* Sr4GeTe5 [I4, tetragonal]: r2SCAN+rVV10 barycentre of the filled part of the Te 5p band referenced to the valence band edge Ev -1.39 eV
* CsInSnBr4 [I4mm, tetragonal]: r2SCAN+rVV10 barycentre of the filled part of the Sn 5s band referenced to the valence band edge Ev -5.95 eV, per-atom electron population of the occupied Sn(5p) states 1.6, per-atom electron population of the occupied Br(4p) states 5.5, barycentre of the filled part of the Br 4p band referenced to the valence band edge Ev -3.27 eV
* Ga2TeSeS [Cc, monoclinic]: r2SCAN+rVV10 barycentre of the filled part of the Te 5p band referenced to the valence band edge Ev -2.32 eV, per-atom electron population of the occupied Se(4p) states 4.4, barycentre of the filled part of the Se 4p band referenced to the valence band edge Ev -3.65 eV, per-atom electron population of the occupied S(3p) states 4.5, barycentre of the filled part of the S 3p band referenced to the valence band edge Ev -4.17 eV
* monoclinic CsSnCl3: r2SCAN+rVV10 barycentre of the filled part of the Cl 3p band referenced to the valence band edge Ev -2.24 eV